Calculated properties

1. polar o-phase (Pca21) Hf0.5Zr0.5O2 (001) layer between two grounded Si-terminated MoSi2 (001) contacts, 8 cation planes thick, ordered alloy, tetragonal MoSi2 strained to fit the film, abrupt single-domain model, polarization counted from cubic fluorite, polarized from bottom to top, with one O moved from the film's outermost layer into the electrode at the bottom interface, one per 53 Å², neutral cell, planes counted from the interface that the polarization points away from: r²SCAN+rVV10 (remark: not checked against measurements) out-of-plane polar displacement of cations relative to anions in cation layer 2 0.33 Å, out-of-plane polar displacement of cations relative to anions in cation layer 3 0.34 Å, out-of-plane polar displacement of cations relative to anions in cation layer 4 0.34 Å, out-of-plane polar displacement of cations relative to anions in cation layer 5 0.35 Å, out-of-plane polar displacement of cations relative to anions in cation layer 6 0.35 Å, out-of-plane polar displacement of cations relative to anions in cation layer 7 0.37 Å
2. short-circuited metal-insulator-metal stack (metal: Mo(110), insulator: wurtzite AlN(0001)), 8 cation planes thick, bcc Mo strained to fit the film, abrupt single-domain model, polarized from bottom to top, with one N moved from the film's outermost layer into the electrode at the bottom interface, one per 42 Å², neutral cell, planes counted from the interface that the polarization points away from: r²SCAN+rVV10 (remark: not checked against measurements) out-of-plane polar displacement of cations relative to anions in cation layer 2 0.59 Å, out-of-plane polar displacement of cations relative to anions in cation layer 3 0.60 Å, out-of-plane polar displacement of cations relative to anions in cation layer 4 0.60 Å, out-of-plane polar displacement of cations relative to anions in cation layer 5 0.60 Å, out-of-plane polar displacement of cations relative to anions in cation layer 6 0.60 Å, out-of-plane polar displacement of cations relative to anions in cation layer 7 0.60 Å
3. a shorted capacitor of polar (Pca21) HfO2 (001) between Si-ended MoSi2(001) electrodes, 8 cation planes thick, tetragonal MoSi2 strained to fit the film, abrupt single-domain model, polarization counted from cubic fluorite, planes counted from the interface that the polarization points away from: r²SCAN+rVV10 (remark: not checked against measurements) out-of-plane polar displacement of cations relative to anions in cation layer 2 0.31 Å, out-of-plane polar displacement of cations relative to anions in cation layer 3 0.32 Å, out-of-plane polar displacement of cations relative to anions in cation layer 4 0.33 Å, out-of-plane polar displacement of cations relative to anions in cation layer 5 0.33 Å, out-of-plane polar displacement of cations relative to anions in cation layer 6 0.34 Å, out-of-plane polar displacement of cations relative to anions in cation layer 7 0.35 Å
4. zero-bias MIM junction of FE Hf0.5Zr0.5O2(111) (Pca2_1) with Ru(0001) on both sides, 6 cation planes thick, ordered alloy, hcp Ru strained to fit the film, abrupt single-domain model, polarization counted from cubic fluorite, with 1 O removed for each outermost cation at its top interface, polarized away from the top interface, planes counted from the interface that the polarization points away from: r²SCAN+rVV10 (remark: not checked against measurements) out-of-plane polar displacement of cations relative to anions in cation layer 2 0.20 Å, out-of-plane polar displacement of cations relative to anions in cation layer 3 0.19 Å, out-of-plane polar displacement of cations relative to anions in cation layer 4 0.20 Å, out-of-plane polar displacement of cations relative to anions in cation layer 5 0.19 Å, out-of-plane polar displacement of cations relative to anions in cation layer 6 0.24 Å
5. short-circuited metal-ferroelectric-metal capacitor with (001)-oriented Pca21 Hf0.5Zr0.5O2 and RuAl(110) electrodes, 8 cation planes thick, ordered alloy, CsCl-type RuAl strained to fit the film, abrupt single-domain model, polarization counted from cubic fluorite, planes counted from the interface that the polarization points away from: r²SCAN+rVV10 (remark: not checked against measurements) out-of-plane polar displacement of cations relative to anions in cation layer 2 0.28 Å, out-of-plane polar displacement of cations relative to anions in cation layer 3 0.29 Å, out-of-plane polar displacement of cations relative to anions in cation layer 4 0.29 Å, out-of-plane polar displacement of cations relative to anions in cation layer 5 0.29 Å, out-of-plane polar displacement of cations relative to anions in cation layer 6 0.29 Å, out-of-plane polar displacement of cations relative to anions in cation layer 7 0.30 Å
6. zero-bias MIM junction of FE Hf0.5Zr0.5O2(001) (Pca2_1) with Ir(110) on both sides, 8 cation planes thick, ordered alloy, fcc Ir strained to fit the film, abrupt single-domain model, polarization counted from cubic fluorite, polarized from bottom to top, with one O vacancy in the outermost layer at the bottom interface, one per 79 Å², neutral cell, planes counted from the interface that the polarization points away from: r²SCAN+rVV10 (remark: not checked against measurements) out-of-plane polar displacement of cations relative to anions in cation layer 2 0.30 Å, out-of-plane polar displacement of cations relative to anions in cation layer 3 0.31 Å, out-of-plane polar displacement of cations relative to anions in cation layer 4 0.31 Å, out-of-plane polar displacement of cations relative to anions in cation layer 5 0.31 Å, out-of-plane polar displacement of cations relative to anions in cation layer 6 0.32 Å, out-of-plane polar displacement of cations relative to anions in cation layer 7 0.33 Å
7. zero-bias MIM junction of FE Hf0.5Zr0.5O2(001) (Pca2_1) with Rh(110) on both sides, fcc rhodium strained onto a cation-ordered film of 8 cation planes, sharp-interface monodomain model, polarization relative to the cubic CaF₂-type structure, first plane at the tail of the polarization vector: r²SCAN+rVV10 (remark: not checked against measurements) out-of-plane polar displacement of cations relative to anions in cation layer 2 0.30 Å, out-of-plane polar displacement of cations relative to anions in cation layer 3 0.31 Å, out-of-plane polar displacement of cations relative to anions in cation layer 4 0.31 Å, out-of-plane polar displacement of cations relative to anions in cation layer 5 0.31 Å, out-of-plane polar displacement of cations relative to anions in cation layer 6 0.32 Å, out-of-plane polar displacement of cations relative to anions in cation layer 7 0.34 Å
8. a shorted capacitor of polar (Pca21) Hf0.5Zr0.5O2 (001) between Si-ended CoSi2(001) electrodes, 12 cation planes thick, ordered alloy, fluorite-type CoSi2 strained to fit the film, abrupt single-domain model, polarization counted from cubic fluorite, planes counted from the interface that the polarization points away from: r²SCAN+rVV10 (remark: not checked against measurements; the electrode is strained by up to 5.1%) out-of-plane polar displacement of cations relative to anions in cation layer 2 0.29 Å, out-of-plane polar displacement of cations relative to anions in cation layer 3 0.29 Å, out-of-plane polar displacement of cations relative to anions in cation layer 4 0.29 Å, out-of-plane polar displacement of cations relative to anions in cation layer 5 0.29 Å, out-of-plane polar displacement of cations relative to anions in cation layer 6 0.29 Å, out-of-plane polar displacement of cations relative to anions in cation layer 7 0.29 Å
9. zero-bias MIM junction of FE Hf0.5Zr0.5O2(001) (Pca2_1) with Mo(110) on both sides, 8 cation planes thick, ordered alloy, bcc Mo strained to fit the film, abrupt single-domain model, polarization counted from cubic fluorite, with Y in place of all the outermost cations and 1/2 O removed for each outermost cation at its top interface, polarized away from the top interface, planes counted from the interface that the polarization points away from: r²SCAN+rVV10 (remark: not checked against measurements) out-of-plane polar displacement of cations relative to anions in cation layer 2 0.23 Å, out-of-plane polar displacement of cations relative to anions in cation layer 3 0.21 Å, out-of-plane polar displacement of cations relative to anions in cation layer 4 0.21 Å, out-of-plane polar displacement of cations relative to anions in cation layer 5 0.21 Å, out-of-plane polar displacement of cations relative to anions in cation layer 6 0.20 Å, out-of-plane polar displacement of cations relative to anions in cation layer 7 0.19 Å